DFT (LDA) gives Ir$_4$CuNi$_3$ (#42) (remark: doubtful: it includes the strain energy of another functional's geometry) an alloy formation enthalpy from the Pmmn parent compounds IrNi and IrCu of 8.964 meV atom⁻¹.